SnSe with 30% SnS, doped with 10^19 cm⁻³ Na, grown at 600 °C with anion share 1 / r2SCAN / log10 of the p-type carrier density in 1/cm³ 20.23 / log10 of the compensating charge concentration in cm⁻³ 14.62 / solid solubility as log10(atoms/cm³) 20.56 / supersaturation (μ − μ_sat) -0.381 eV